Within r2SCAN meta-GGA, PdPt6Sb (P4/mmm) is found to have a Bader volume averaged over Pd sites of 13.9 Å3, a Bader volume averaged over Pt sites of 16.4 Å3 and a Bader volume averaged over Sb sites of 14.5 Å3. Within r2SCAN meta-GGA, TaPd8 (I4/mmm) is found to have a Bader volume averaged over Ta sites of 12.4 Å3 and a Bader volume averaged over Pd sites of 15.4 Å3. C17H15NO4S (P-1) was studied in r²SCAN+rVV10, where its Bader volume averaged over C sites equals 9.8 Å3, its Bader volume averaged over H sites equals 6.0 Å3, its Bader volume averaged over O sites equals 17.8 Å3, its Bader volume averaged over N sites equals 15.5 Å3 and its Bader volume averaged over S sites equals 4.3 Å3. Within r2SCAN meta-GGA, Sc2Ti2Ge2N (I4/mmm) is found to have a Bader volume averaged over Sc sites of 11.9 Å3, a Bader volume averaged over Ti sites of 10.3 Å3, a Bader volume averaged over Ge sites of 29.6 Å3 and a Bader volume averaged over N sites of 11.6 Å3. Within r2SCAN meta-GGA, MgGaAl (P-6m2) is found to have a Bader volume averaged over Mg sites of 6.5 Å3, a Bader volume averaged over Ga sites of 28.2 Å3 and a Bader volume averaged over Al sites of 19.6 Å3. Within r²SCAN+U+rVV10, Mn2PtI8 (C2/m) is found to have a Bader volume averaged over Mn sites of 16.0 Å3, a Bader volume averaged over Pt sites of 18.9 Å3 and a Bader volume averaged over I sites of 45.0 Å3. Within r2SCAN meta-GGA, Nb2PdPt9 (P4/mmm) is found to have a Bader volume averaged over Nb sites of 11.4 Å3, a Bader volume averaged over Pd sites of 14.3 Å3 and a Bader volume averaged over Pt sites of 16.5 Å3. Within r2SCAN meta-GGA, Zr2NiAl (P21/m) is found to have a Bader volume averaged over Zr sites of 16.3 Å3, a Bader volume averaged over Ni sites of 20.3 Å3 and a Bader volume averaged over Al sites of 17.7 Å3. PuPdIn (P63/mmc) was studied in r2SCAN meta-GGA, where its Bader volume averaged over Pu sites equals 21.0 Å3, its Bader volume averaged over Pd sites equals 21.9 Å3 and its Bader volume averaged over In sites equals 20.4 Å3. Within r2SCAN meta-GGA, Ta6WAl (Pm-3) is found to have a Bader volume averaged over Ta sites of 17.4 Å3, a Bader volume averaged over W sites of 21.4 Å3 and a Bader volume averaged over Al sites of 14.5 Å3. Y16Mg3Ir4Al (R3m) was studied in r2SCAN meta-GGA, where its Bader volume averaged over Y sites equals 22.4 Å3, its Bader volume averaged over Mg sites equals 28.1 Å3, its Bader volume averaged over Ir sites equals 38.4 Å3 and its Bader volume averaged over Al sites equals 48.4 Å3. Within r²SCAN+rVV10, MgAl2H8 (P-3m1) is found to have a Bader volume averaged over Mg sites of 5.9 Å3, a Bader volume averaged over Al sites of 5.9 Å3 and a Bader volume averaged over H sites of 14.4 Å3. V4Pt5Au (P4/mmm) was studied in r2SCAN meta-GGA, where its Bader volume averaged over V sites equals 9.7 Å3, its Bader volume averaged over Pt sites equals 18.2 Å3 and its Bader volume averaged over Au sites equals 16.9 Å3. Ca4C3S (P1) was studied in r2SCAN meta-GGA, where its Bader volume averaged over Ca sites equals 19.4 Å3, its Bader volume averaged over C sites equals 16.9 Å3 and its Bader volume averaged over S sites equals 32.7 Å3. Y4Rh2Ga (R-3m) was studied in r2SCAN meta-GGA, where its Bader volume averaged over Y sites equals 17.2 Å3, its Bader volume averaged over Rh sites equals 34.7 Å3 and its Bader volume averaged over Ga sites equals 24.9 Å3. Within r2SCAN meta-GGA, AgPtSbS3 (P212121) is found to have a Bader volume averaged over Ag sites of 20.6 Å3, a Bader volume averaged over Pt sites of 21.5 Å3, a Bader volume averaged over Sb sites of 23.6 Å3 and a Bader volume averaged over S sites of 22.5 Å3. Within r2SCAN meta-GGA, Sc4IrZn3 (P4/mmm) is found to have a Bader volume averaged over Sc sites of 11.4 Å3, a Bader volume averaged over Ir sites of 30.1 Å3 and a Bader volume averaged over Zn sites of 22.4 Å3. Within r2SCAN meta-GGA, Lu4AsS3 (I4/mmm) is found to have a Bader volume averaged over Lu sites of 14.3 Å3, a Bader volume averaged over As sites of 28.7 Å3 and a Bader volume averaged over S sites of 25.2 Å3. LiSrPaSe4 (Imma) was studied in r²SCAN+rVV10, where its Bader volume averaged over Li sites equals 4.1 Å3, its Bader volume averaged over Sr sites equals 19.0 Å3, its Bader volume averaged over Pa sites equals 20.6 Å3 and its Bader volume averaged over Se sites equals 36.9 Å3. Within r²SCAN+rVV10, Rb3Tl3GeI8 (R-3m) is found to have a Bader volume averaged over Rb sites of 29.9 Å3, a Bader volume averaged over Tl sites of 34.5 Å3, a Bader volume averaged over Ge sites of 20.2 Å3 and a Bader volume averaged over I sites of 53.2 Å3. BaGeOF4 (Pbcm) was studied in r2SCAN meta-GGA, where its Bader volume averaged over Ba sites equals 23.0 Å3, its Bader volume averaged over Ge sites equals 5.7 Å3, its Bader volume averaged over O sites equals 12.9 Å3 and its Bader volume averaged over F sites equals 13.2 Å3. RuPdPt6 (P4/mmm) was studied in r2SCAN meta-GGA, where its Bader volume averaged over Ru sites equals 13.0 Å3, its Bader volume averaged over Pd sites equals 13.7 Å3 and its Bader volume averaged over Pt sites equals 15.7 Å3. Mg3AgIn4 (C2/m) was studied in r2SCAN meta-GGA, where its Bader volume averaged over Mg sites equals 8.7 Å3, its Bader volume averaged over Ag sites equals 30.6 Å3 and its Bader volume averaged over In sites equals 33.2 Å3. Within r²SCAN+rVV10, Sn2TeI2 (R-3m) is found to have a Bader volume averaged over Sn sites of 25.5 Å3, a Bader volume averaged over Te sites of 38.6 Å3 and a Bader volume averaged over I sites of 47.7 Å3. Ca3Au8Bi (P3m1) was studied in r2SCAN meta-GGA, where its Bader volume averaged over Ca sites equals 14.0 Å3, its Bader volume averaged over Au sites equals 23.2 Å3 and its Bader volume averaged over Bi sites equals 28.1 Å3. Within r²SCAN+rVV10, La8CN3 (C2/m) is found to have a Bader volume averaged over La sites of 31.3 Å3, a Bader volume averaged over C sites of 17.7 Å3 and a Bader volume averaged over N sites of 15.1 Å3. MnFeIr4Ga2 (P4/mmm) was studied in r2SCAN meta-GGA, where its Bader volume averaged over Mn sites equals 9.2 Å3, its Bader volume averaged over Fe sites equals 9.2 Å3, its Bader volume averaged over Ir sites equals 18.0 Å3 and its Bader volume averaged over Ga sites equals 9.9 Å3. SrInGa2 (Pnma) was studied in r2SCAN meta-GGA, where its Bader volume averaged over Sr sites equals 20.7 Å3, its Bader volume averaged over In sites equals 27.6 Å3 and its Bader volume averaged over Ga sites equals 25.8 Å3. Cu6MgOF11 (P1) was studied in r²SCAN+U, where its Bader volume averaged over Cu sites equals 10.3 Å3, its Bader volume averaged over Mg sites equals 4.4 Å3, its Bader volume averaged over O sites equals 11.7 Å3 and its Bader volume averaged over F sites equals 12.8 Å3. Within r2SCAN meta-GGA, ordered SrAgAs0.5P0.5 (P-6m2) is found to have a Bader volume averaged over Sr sites of 19.0 Å3, a Bader volume averaged over Ag sites of 23.5 Å3, a Bader volume averaged over As sites of 30.4 Å3 and a Bader volume averaged over P sites of 29.3 Å3. Zr2Pd2Sn (P4/mbm) was studied in r2SCAN meta-GGA, where its Bader volume averaged over Zr sites equals 14.3 Å3, its Bader volume averaged over Pd sites equals 21.6 Å3 and its Bader volume averaged over Sn sites equals 24.8 Å3. Within r²SCAN+rVV10, Rb3Pb2NpSe6 (C2/m) is found to have a Bader volume averaged over Rb sites of 28.8 Å3, a Bader volume averaged over Pb sites of 25.6 Å3, a Bader volume averaged over Np sites of 20.3 Å3 and a Bader volume averaged over Se sites of 37.5 Å3.